Computed values

Formula & Case & Method & Remark & Result \\
\hline
bare Co(0001) substrate & ordered monolayer of the thiol C12H10S (R-SH → RS* + ½ H2, R = biphenyl-4-yl), packing density 3.17 molecules/nm², 1 per supercell & optB88-vdW on rev-vdW-DF2 geometries & not checked against measurements & ΔE$_{rxn}$ per molecule (vs uncoated surface + gas, negative if favourable) -2.59 eV \\
bare Cu(100) & ordered monolayer of the carboxylic acid C13H10O2 (R-COOH → RCOO* + ½ H2, R = biphenyl-4-yl), 3.94 molecules per nm², 2 per cell & r²SCAN+rVV10 on rev-vdW-DF2 geometries & not checked against measurements & ΔE$_{rxn}$ per molecule (vs uncoated surface + gas, negative if favourable) -1.90 eV; bare-substrate work function 4.67 eV \\
bare Pt(111) & ordered monolayer of the carboxylic acid C12H22O2 (R-COOH → RCOO* + ½ H2, R = undec-10-enyl), 3.75 molecules per nm², 1 per cell & optB88-vdW on rev-vdW-DF2 geometries & not checked against measurements & ΔE$_{rxn}$ per molecule (vs uncoated surface + gas, negative if favourable) -1.44 eV \\
bare Ni(111) substrate & ordered monolayer of the thiol C12H26S (R-SH → RS* + ½ H2, R = dodecyl), packing density 4.81 molecules/nm², 1 per supercell & BEEF-vdW on rev-vdW-DF2 geometries & not checked against measurements & ΔE$_{rxn}$ per molecule (vs uncoated surface + gas, negative if favourable) -1.97 eV; bare-substrate work function 5.28 eV \\